Computed values

1. monoclinic hafnium dioxide, lanthanum–lanthanum defect pair (La_Hf–La_Hf), charge -1, spin 1/2, about C1 symmetry, nucleus: Hf with 7 O at 2.05 to 2.24 Å, 2.15 Å from the atom with the most spin: HSE06 (remark: this charge is never the stable one) Voronoi atomic spin population ρ -0.012 electrons, s-projected spin magnetization within the atom's PAW sphere -0.001 electrons, p-orbital spin population in the atom's PAW sphere -0.001 electrons, d-orbital spin population in the atom's PAW sphere -0.013 electrons